First-principles data

compound, method, remark, bond dissociation energy at 0 K [eV]
Cl atom loss from gaseous HfCl3(NiPr2) to form HfCl2(NiPr2), r²SCAN-D4//ωB97X-D3(BJ), not checked against measurements, 5.38